Compound, Case, Functional, Remark, Result
GaP, "cadmium-hydrogen pair (Cd_Ga–H_i), trigonal C_3v center, charge q = 0", DFT-r2SCAN, -, length of the H–P bond at the defect center in a supercell of 64 lattice sites with single-k-point sampling 1.398 Å; total spin magnetic moment 0 μB
InP, "beryllium-hydrogen pair (Be_In–H_i), trigonal C_3v center, charge q = 0", HSE06 at r²SCAN's lattice, further local modes may be missing, length of the H–P bond at the defect center in a supercell of 64 lattice sites with single-k-point sampling 1.417 Å; length of the Be–H bond at the defect center in a supercell of 64 lattice sites with single-k-point sampling 2.079 Å